[PBE0-D3(BJ)] gaseous B2H6: shortest B-H bond in the coordination sphere of the central atom = 1.190 Å, longest B–H distance from central atom to ligand = 1.314 Å, q_IAO of the central B = -0.27 e, Bader charge of the central B atom = 1.82 e, M···M distance (M = central atom) = 1.746 Å